When dibarium nitride (Ba2N) (R-3m, #166) (biaxial ε∥ = -2.4%, (0001) plane) is calculated with PBE, the density of states within about 0.2 eV of the Fermi level is 0.649 states/eV per atom and the mean Fermi velocity is 2.785 10⁵ m/s.

When diplatinum silicide (Pt2Si) (I4/mmm, #139) (biaxial ε∥ = +1.5%, (001) plane) is calculated with revPBE, the density of states within about 0.2 eV of the Fermi level is 0.349 states/eV per atom, the mean Fermi velocity is 7.890 10⁵ m/s, the energy relative to the unstrained cell is 6.860 meV/atom and the mean in-plane stress, positive in tension is 4.383 GPa.

We ran PBEsol on LaAl6 (Pm-3m) (remark: doubtful: the average over energy may be far from the value at the Fermi level itself, and can even change the other way) and found that its density of states within about 0.2 eV of the Fermi level is 1.008 states/eV per atom.

We ran PBEsol on RhIn3 (Pm-3m, #221) (remark: doubtful) and found that its density of states within about 0.2 eV of the Fermi level is 0.667 states/eV per atom.

We ran r2SCAN on antiperovskite La3InN and found that its density of states within about 0.2 eV of the Fermi level is 0.430 states/eV per atom, its Drude plasma energy (mean over directions) is 3.049 eV and its resistivity times mean free path, ρλ (mean over directions) is 25.17 10⁻¹⁶ Ω m².

When cobalt aluminide (CoAl) (Pm-3m, #221) (at the lattice parameters of IrAl) is calculated with PBE, the density of states within about 0.2 eV of the Fermi level is 0.613 states/eV per atom, the mean Fermi velocity is 2.735 10⁵ m/s and the largest spin moment on one atom is 0.110 μB.

We ran optB88-vdW on PtSb (P63/mmc, #194) (at the lattice parameters of NiSb) and found that its density of states within about 0.2 eV of the Fermi level is 0.346 states/eV per atom and its mean Fermi velocity is 8.736 10⁵ m/s.

When L12 Pt3Pb is calculated with PBEsol, the density of states within about 0.2 eV of the Fermi level is 0.296 states/eV per atom, the mean Fermi velocity is 2.981 10⁵ m/s, the shear modulus (Hill average) is 53.14 GPa, the Young's modulus (Hill average) is 146.9 GPa, the elastic constant C11 is 259.8 GPa and the elastic constant C12 is 181.7 GPa.

We ran LDA on ruthenium aluminide (RuAl) (P63/mmc, #194) and found that its density of states within about 0.2 eV of the Fermi level is 0.695 states/eV per atom and its mean Fermi velocity is 4.473 10⁵ m/s.

When AgHgS (Cmcm) is calculated with WC, the density of states within about 0.2 eV of the Fermi level is 0.384 states/eV per atom.

We ran RPBE on hcp Mg (P63/mmc) and found that its density of states within about 0.2 eV of the Fermi level is 0.411 states/eV per atom, its mean Fermi velocity is 10.03 10⁵ m/s, its Drude plasma energy (mean over directions) is 7.577 eV, its Drude plasma energy (in the basal plane) is 7.365 eV, its Drude plasma energy (along c) is 7.983 eV and its resistivity times mean free path, ρλ (mean over directions) is 9.881 10⁻¹⁶ Ω m².

We ran LDA on Y2B (R-3m, #166) (at the lattice parameters of Y2C) and found that its density of states within about 0.2 eV of the Fermi level is 1.632 states/eV per atom, its mean Fermi velocity is 2.089 10⁵ m/s, its Drude plasma energy (mean over directions) is 3.365 eV, its Drude plasma energy (in the basal plane) is 3.623 eV, its Drude plasma energy (along c) is 2.777 eV and its resistivity times mean free path, ρλ (mean over directions) is 10.61 10⁻¹⁶ Ω m².

We ran PBE on NaAg2 (Fd-3m) (+1.5% biaxial strain in the (001) plane) and found that its density of states within about 0.2 eV of the Fermi level is 0.275 states/eV per atom, its energy relative to the unstrained cell is 2.046 meV/atom and its mean in-plane stress, positive in tension is 0.983 GPa.

We ran r2SCAN on Y2C (R-3m) (+4.5% biaxial strain in the (0001) plane, other dimensions held) and found that its density of states within about 0.2 eV of the Fermi level is 0.822 states/eV per atom, its mean Fermi velocity is 1.913 10⁵ m/s, its Drude plasma energy (mean over directions) is 1.714 eV, its Drude plasma energy (in the basal plane) is 1.987 eV, its Drude plasma energy (along c) is 0.956 eV and its resistivity times mean free path, ρλ (mean over directions) is 29.53 10⁻¹⁶ Ω m².

When tantalum diarsenide (TaAs2) (I4/mmm, #139) is calculated with PBEsol, the density of states within about 0.2 eV of the Fermi level is 0.439 states/eV per atom, the mean Fermi velocity is 9.001 10⁵ m/s, the shear modulus (Hill average) is 92.04 GPa, the Young's modulus (Hill average) is 231.5 GPa, the elastic constant C11 is 273.0 GPa and the elastic constant C12 is 121.2 GPa.

When TiWRuAl (F-43m, #216) is calculated with LDA+SOC, the density of states within about 0.2 eV of the Fermi level is 1.091 states/eV per atom and the mean Fermi velocity is 3.261 10⁵ m/s.